At the DFT-r2SCAN level, MgZrPt (Pnma) shows a unscreened plasma energy of free electrons of 3.15 eV, a least unscreened plasma energy over polarisations of 3.04 eV, a lowest plasmon of 14.01 eV, a plasmonic quality −ε1/ε2 at 633 nm of 0.25, a sunlight absorbed by an opaque piece of 40 % and a daylight through a 10 nm film of 26 %.